DFT results

rev-vdW-DF2//r²SCAN+rVV10 gives the removal of one surface atom as GeBr(g) on (2×1) Ge(100) with H on every dimer atom, one each, after 1.6 nm⁻² of the H is displaced by Br (surface unit cell of 1.28 nm²) (remark: not checked against measurements; an upper bound) a removal energy (at the easiest site found, with any ligands taken from the surface) of 4.47 eV.